DFT results

When Si-site Ag ($\mathrm{Ag_{Si}}$) in alpha-quartz SiO$_{2}$ (space group P3$_{2}$21, No. 154) (charge 0, spin 1/2, about C2 symmetry, nucleus: Ag with 4 O at 1.89 to 2.05 Å, part of the defect, 2.05 Å from the atom with the most spin) is calculated with DD-PBE0 on HSE06 geometries (remark: transition-metal guests' couplings missed their lab check; HSE06, which gave the structure, may spread the hole too far; the orbital term is left out, and may be large), the anisotropic ¹⁰⁷Ag hyperfine constant b (A$_{∥}$ = a + 2b) is 33.7 MHz.

When a substitutional Ag dopant ($\mathrm{Ag_{Si}}$) in Si (charge 0, spin 1/2, about Cs symmetry, nucleus: Ag with 4 Si at 2.45 to 2.48 Å, part of the defect, 2.47 Å from the atom with the most spin) is calculated with HSE (remark: transition-metal guests' couplings missed their lab check; not the lowest state that a search found; not HSE06's ground state; may be spin-contaminated; sensitive to the k-mesh; rough, as it's sensitive to the k-mesh), the anisotropic ¹⁰⁷Ag hyperfine constant b (A$_{∥}$ = a + 2b) is 34.5 MHz.